Calculated properties

At the HSE06 level, ZnCd₄S₂Se₃ (R3m, #160) shows a calculated smallest direct gap of 1.571 eV.